Calculated properties

When anatase TiO2 (I41/amd) (-2% biaxial strain in the (110) plane) is calculated with RPBE, the lowest optical phonon at the zone centre (negative if imaginary) is 75.70 cm⁻¹.

We ran PET-OMat-S (machine-learned potential) on FeLiC2O6 (R32) (+1.5% uniaxial strain along [0001]) and found that its volume is 10 Å³ per atom.

When Zn3MgO4 (P-4m2) (+3% uniaxial strain along [110]) is calculated with DFT-PBEsol, the mean transverse strain is -1.289 %.

When WTa5C6 (Cmmm) is calculated with WC, the density of states within about 0.4 eV of the Fermi level is 0.338 states/eV per atom.